Computed values

GaAs (gallium arsenide), O-N pair (O_As–N_As), charge +1, Cs symmetry
functional: DFT (r2SCAN)
smallest bond length r(N–Ga) at the defect centre (64-site cell, one-point Brillouin-zone sampling): 1.972 Å
average O–Ga bond length (3 bonds of the defect O, 64-site supercell, single k-point): 2.016 Å
total spin moment m_spin: 0 μB